Compound & Symmetry & Method & Result \\
\hline
La2Rh3CuP4 & P-4m2 & r²SCAN & C11 231 GPa; C12 95.6 GPa; C13 109 GPa; C33 227 GPa; C44 77.0 GPa; C66 45.5 GPa \\
ErPdAs & Pnma, No. 62 & r²SCAN & Bader volume averaged over Er sites 15.2 Å³; Bader volume averaged over Pd sites 19.2 Å³; Bader volume averaged over As sites 21.8 Å³ \\
Y$_5$AgGa$_4$ & P4/mmm, No. 123 & r²SCAN & mean net atomic charge of Y from Bader analysis 1.48 e; mean net atomic charge of Ag from Bader analysis -1.46 e; mean net atomic charge of Ga from Bader analysis -1.48 e \\
CuNi$_5$S$_8$ & F-43m, No. 216 & r²SCAN & bare intraband plasma frequency ħω_p 2.34 eV; energy of the lowest plasmon mode 21.54 eV; localized surface plasmon resonance quality factor −ε$_1$/ε$_2$ at 633 nm 0.16; solar absorptance at zero transmittance 47 %; luminous transmittance T$_{lum}$ for a 10 nm thin film 30 %; avg. Im ε$_{inter}$ for λ from 800 to 2500 nm 27 \\
SbP$_5$O$_{14}$ & Pnma, No. 62 & HSE06 & calculated band gap with SOC 6.18 eV \\
KNa7Pb2O7 & P21/c & r2SCAN shifted to the HSE06 gap & long-wavelength index of refraction 1.89; high-frequency dielectric constant 3.56; refractive index n (λ = 589 nm) 1.99; birefringence Δn at long wavelengths 0.044; birefringence value (Δn) at λ = 589 nm 0.018; E$_{onset}$ (direct absorption, α = 1/μm) 1.88 eV \\
Sr$_3$Rh$_2$Pd$_2$Sb$_4$ & P-3m1, No. 164 & r2SCAN+rVV10 & mean net atomic charge of Sr from Bader analysis 1.42 e; mean net atomic charge of Rh from Bader analysis -0.57 e; mean net atomic charge of Pd from Bader analysis -0.86 e; mean net atomic charge of Sb from Bader analysis -0.35 e \\
TlAgScCl$_6$ & C2, No. 5 & HSE06 & magnitude of the largest Ag magnetic moment within atomic spheres 0.40 μ_B; magnitude of the largest Cl magnetic moment within atomic spheres 0.13 μ_B \\
SrMn6O11 & Cmc21 & r2SCAN+U & net magnetic moment μ 0.00 μ_B/atom \\
La$_2$O$_2$(CO$_3$) & Cmcm, No. 63 & r²SCAN & closest C–O contact distance 1.28 Å; closest La–O contact distance 2.43 Å \\
YMg$_3$Ag & P2$_1$/m, No. 11 & r²SCAN & closest Mg–Ag contact distance 2.78 Å; closest Y–Ag contact distance 3.04 Å \\
C13H10BrNO & P-1 & HSE06 & calculated bandgap 3.99 eV \\
NaSm3GeS7 & P63 & r²SCAN & hole effective mass in the ab plane 1.6 m_e; hole effective mass along c 1.7 m_e \\
Sc$_4$Se$_3$S$_2$ & C2/m, No. 12 & r²SCAN & bare intraband plasma frequency ħω_p 3.17 eV; minimum Drude plasma frequency over polarization directions 2.84 eV; energy of the lowest plasmon mode 1.56 eV; width Δ(ħω) of the transparency band above the plasmon 0.00 eV; solar absorptance at zero transmittance 64 %; luminous transmittance T$_{lum}$ for a 10 nm thin film 85 % \\
Mn6O5F7 & P1 & r2SCAN+U & energy separation to the next valence band of the same spin 0.46 eV \\
C$_{12}$H$_8$CuN$_5$S$_2$ & P-1, No. 2 & r2SCAN+rVV10 & V$_{zz}$(Cu) 6.92 ×10²¹ V/m²; EFG asymmetry parameter η at the Cu site 0.56; size of the Cu NMR quadrupolar coupling C$_Q$ 36.8 MHz; highest nuclear quadrupole resonance frequency of copper 19.3 MHz \\